| Crystal | Space group | System | Functional | Result | experiment |
|---|---|---|---|---|---|
| GaTi2SiN5 | P4/nmm, #129 | - | r2SCAN | density 4.61 g/cm³; energy above competing phases 369 meV/atom; cohesive energy 5.53 eV/atom | - |
| BaMn3Se4 | P3121, #152 | - | r2SCAN | density 4.62 g/cm³; energy above competing phases 22 meV/atom; cohesive energy 4.02 eV/atom | - |
| Mn5CP2 | Pnma, #62 | spin polarization neglected | r2SCAN+rVV10 | density 7.11 g/cm³; cohesive energy 4.06 eV/atom; states at Fermi level 1.026 per eV per atom | - |
| Ta3Bi5 | Pmma | - | r2SCAN+rVV10 | density 11.75 g/cm³; energy above competing phases 63 meV/atom; cohesive energy 4.66 eV/atom; states at Fermi level 0.78 per eV per atom | - |
| NbMoSn2 | R-3m, #166 | - | r2SCAN | density 8.96 g/cm³; energy above competing phases 81 meV/atom; cohesive energy 4.66 eV/atom; states at Fermi level 0.63 per eV per atom | - |
| Nb5Fe3 | I4/mcm, #140 | - | r2SCAN | density 8.33 g/cm³; cohesive energy 5.64 eV/atom; states at Fermi level 0.945 per eV per atom | - |
| BiSbSe4 | C2/m | - | r2SCAN+rVV10 | density 6.02 g/cm³; energy above competing phases 35 meV/atom; cohesive energy 2.96 eV/atom | - |
| ThC | P-62m | - | r2SCAN | density 10.92 g/cm³; energy above competing phases 338 meV/atom; cohesive energy 6.85 eV/atom; states at Fermi level 0.48 per eV per atom | ThC (Fm-3m): density = 10.64 g/cm³ (X-ray density), cohesive energy = 1435 kJ/mol, or 7.436 eV per atom (heats of formation) |